DFT results

compound	system	functional	remark	result
amorphous In-Ga-Zn oxide (In:Ga:Zn = 10:1:1)	O atom (bonded to 2 In and 1 Ga; 2.74 Å from the defect) at two interstitial H from a split H2 (charge 0; as one H on metal and a hydroxyl; the metals nearest to either H are In at 1.9 Å, In at 2.0 Å, In at 2.5 Å, In at 2.6 Å and In at 2.7 Å)	HSE06 on r2SCAN geometries	such values missed their lab check; a learned potential made the glass	¹⁷O QCC (C_Q) 5.12 MHz
CH2C* → CH2* + C* on Al/Ru-terminated RuAl(110)	-	RPBE//rev-vdW-DF2	-	forward barrier E_a,fwd, referenced to the adsorbed reactant 1.79 eV
amorphous InGaZnO_x (In/Ga/Zn molar ratio 3/2/1)	Zn atom (neighbours O at 1.87, 1.89 and 2.01 Å; nearest metal Zn at 3.18 Å; 2.47 Å from the defect) at an O vacancy (charge +2; the missing O was bonded to 1 In, 1 Ga and 2 Zn; nearest metals Ga at 2.3 Å, Zn at 2.3 Å, Zn at 2.5 Å, In at 2.6 Å and Zn at 3.1 Å)	r2SCAN ΔSCF	not checked against measurements; a learned potential made the glass; without the cell's charged background, about 0.2 eV higher per unit of positive charge	core-electron binding energy shift ΔCEBE of Zn 2p from the Zn mean in the defect-free film 0.80 eV
AlN(10-10) surface with one terminal Al-F bond per top-layer Al and one terminal N-H bond per top-layer N	etch step *Al + *NH2 + HBr(g) → *Al-Br + NH3(g) (HBr turning NH2 into NH3; once the site has reacted with 1 HBr), 0.93 nm² cell	r2SCAN+rVV10	the reference surface relaxed to a lower form; the saddle covers only a later part of the step; so low a frequency is only rough	transition-state imaginary frequency ν‡ (lower limit) 38 1/cm